Computed values

formula	case	method	remark	result
amorphous indium gallium zinc oxide (In:Ga:Zn = 4:2:3 in atomic ratio) with interstitial hydrogen	simulation cell of 168 atoms, sample ID 6, Fermi level at the conduction band bottom, energies vs. ½H2	DFT (r2SCAN)	a learned potential made the glass; not checked against measurements; includes a lasting rearrangement of the glass	formation energy at the most stable site (charge -1, as a hydroxyl beside two trapped electrons) 0.48 eV
gaseous [AlH2(NEt2)]2	-	PBE0-D3(BJ)	-	dipole moment 0.23 D; HOMO energy -7.31 eV; calculated HOMO-LUMO gap 7.13 eV; zero-point energy 815.0 kJ/mol; standard entropy at 298 K 532 J/(mol K); harmonic wavenumber of the strongest infrared band 742 cm-1
MeSO3H adsorbed on amorphous Si2N2O with 1.7 NH2, 3.4 OH and 3.4 NH per nm²	coverage 0.85 per nm², reacted: split into CH3SO3 (unbound) and H (on N), 1 O-H bond opened	r2SCAN+rVV10	not checked against measurements; one small patch, and a learned potential made the glass; the surface is metastable, as it has a lower form; other products may be lower	reactive adsorption energy from the gas (negative if exothermic) -1.50 eV
In–Pb pair (neutral atoms, isolated)	lowest potential curve found, separated-atom asymptote set to zero	scalar-relativistic LDA	not checked against measurements; lacks spin-orbit coupling, which matters here	interaction energy (2 Å apart) 2.553 eV; interaction energy (2.2 Å apart) -0.271 eV; interaction energy (2.4 Å apart) -1.690 eV; interaction energy (2.6 Å apart) -2.319 eV
B–F bond cleavage in [B(OH)3-F]⁻ by OH⁻ in aqueous solution	reactants plus 3 explicit H2O, etchant conc. 1 M, dissociative mechanism	ωB97M-V/SMD//B3LYP-D4	this method missed its lab check; continuum solvation is poor at so high a charge	Gibbs energy barrier at 25 °C (largest rise from the reactants or any minimum reached first) 58.6 kJ/mol; log10 of the Eyring rate per bond in s⁻¹ (25 °C, 1 mol/L of etchant) 2.5; log10 of the second-order Eyring rate constant per bond in L mol⁻¹ s⁻¹ (25 °C, dilute limit) 2.5
SiBr3N(CH3)2 adsorbed on Si-terminated Mo5Si3(110)	-	r2SCAN+rVV10//rev-vdW-DF2	the same calculation in rev-vdW-DF2 missed its lab check	adsorption energy (negative if bound) -0.71 eV; formation energy (against CH4(g), NH3(g), SiH4(g), HBr(g) and H2(g)) -1.56 eV
surface decomposition of CH3C(CH2)CH2* to CH3C(CH)CH2* + H* on the Al termination of Al3Ta(110)	-	harmonic transition-state theory on r2SCAN+rVV10//rev-vdW-DF2	the same calculation in rev-vdW-DF2 missed its lab check on barriers; a lower minimum than the products' lies just after the saddle	log10 of the backward rate constant in s⁻¹ (300 °C, per site at unit coverages) 11.8
a free-standing (111) film of 5 cation layers cut from polar orthorhombic (Pca21) ZrO2	polar axis c, with 2 H2O taken up on each face per 46 Å² cell	r2SCAN+rVV10	not checked against measurements; includes the effect of the field from its faces' net charge; it may have no barrier to the lower form; only metastable	excess energy per surface area (mean of both faces, relative to the crystal and free H2O at 0 K) 0.565 J/m²; energy relative to the bulk monoclinic (P21/c) phase and free H2O at 0 K 196.2 meV per cation; energy above the lowest structure found for this film 3 meV per cation